According to HSE06, LuScO2 (space group R-3m) has a formation energy of -3.03 eV/atom.
According to GGA-PBEsol, Lu_La in LaGa₂Al₂ (space group I4/mmm) (1 out of 9) has a substitution energy of 1.17 eV.
At the r²SCAN level, Ge_Sb (5-fold site) in a sheet of InSb₂S₄F (1 out of 8) shows a net spin moment of the cell of 1 μB and a largest spin moment on one atom of 0.226 μB.
According to r²SCAN, a Nb₃Al₂(100) slab (space group P4/mbm) (film thickness 7.0 Å) has a density of states within about 0.2 eV of the Fermi level of 0.850 states/eV per atom.
According to MACE-MPA-0 (machine-learned potential), Ba2Ag2Cu2Se3S (space group Cm) has a highest zone-centre vibration of the computed cell of 335.6 cm⁻¹.
At the r²SCAN level, V_Zr⁰ (3-fold site) in Zr₄ZnO₂ (space group P2₁/m) (28-atom cell, chemical potentials of the pure elements) shows a formation energy of 1.11 eV.
According to r²SCAN+rVV10, a LiYS₂(001) slab (space group I4₁/amd) (film thickness 11.0 Å) has an ionization potential of 5.13 eV.
According to PBEsol+DMFT, Cu_Mg (site 1 of 2) in beta-MgMoO₄ (1 out of 4) has a largest lasting moment of a d shell in the paramagnet of 0.931 μB and a largest instantaneous moment of a d shell of 0.985 μB.